[r2SCAN] Ca12Ag6In intermetallic (Im-3): mean atoms-in-molecules (AIM) basin volume for Ca = 19.3 Å³, mean atoms-in-molecules (AIM) basin volume for Ag = 45.9 Å³, mean atoms-in-molecules (AIM) basin volume for In = 74.4 Å³